Ti2CTe2 (I4/mmm), Sb substituting for Te, 1 in 10 | r²SCAN+SOC | electronic DOS in a window of about ±0.4 eV centered on the Fermi energy: 0.623 states/eV per atom
Ba4Bi3 (No. 220), Pb replacing Bi, 1/12 substitution | r2SCAN (remark: doubtful) | electronic DOS in a window of about ±0.4 eV centered on the Fermi energy: 0.654 states/eV per atom
CaN2 (I4/mmm), C substituting for N, 1 in 16 | MS2 | electronic DOS in a window of about ±0.4 eV centered on the Fermi energy: 0.437 states/eV per atom
NbW2MoSe8 (Pmm2) | GFN1-xTB (tight binding) | electronic DOS in a window of about ±0.4 eV centered on the Fermi energy: 0.344 states/eV per atom